First-principles data

With DFT (r2SCAN), we obtain for the (001) surface of La6Fe9Al4As (I4/mcm) (remark: on the La side of (001)) a kinetic barrier to dissociative adsorption of N2 gas with the r2SCAN meta-GGA of 0.00 eV.
Calculations on ZrSiTe (001) (P4/nmm) with DFT (r2SCAN) (remark: on (001), next to Te and Zr) yield a kinetic barrier to dissociative adsorption of N2 gas with the r2SCAN meta-GGA of 4.38 eV and an adsorption energy ΔE_ads of N2 dissociated into neighboring fragments, calculated with r2SCAN of 2.98 eV.